Simulation summary

## vacuum-separated HfO$_2$ (111) slab containing 6 cation planes and constructed from the non-centrosymmetric orthorhombic structure (space group Pca2_1), polar axis c, with 1 × (OH⁻ added on the positive face and H⁺ added on the negative face), doped with 1 La for Hf and 1 interstitial H per 45 Å² cell, dopants in the middle layers
r²SCAN+rVV10 results
remark: not checked against measurements
mean effective co-ordination number of lanthanum: 7.0
average La–ligand distance in the first coordination shell: 2.387 Å
mean QTAIM charge of La: 2.16 e
minimum separation d$_{min}$ between lanthanum and hydrogen atoms: 3.85 Å
average change in bond vectors far from the dopants: 0.02 Å